Formula	Symmetry	Case	Method	Remark	Formation energy [eV/atom]
Ta5Mo2	C2/m, No. 12	-	r2SCAN+SOC	doubtful: it includes the strain energy of another functional's geometry	-0.14
HfTiV2Se8	C2/m, No. 12	two-dimensional crystal, 1L nanosheet	r2SCAN+D3(BJ)	-	-1.01
Ca3Zn4	Immm, No. 71	-	r2SCAN+rVV10	-	-0.24
CsRbH2Cl4	I422	-	LDA	doubtful: it includes the strain energy of another functional's geometry	-1.47